{"compound": "Na4CdAs2", "space_group": "R-3m", "system": "(11-20) surface, 12.8 Å film", "method": "DFT (PBEsol)", "calculated E_g [eV]": 0.32}
{"compound": "tetragonal WAlGe", "space_group": "#107", "method": "HSE06 hybrid DFT", "calculated E_g [eV]": 0.00}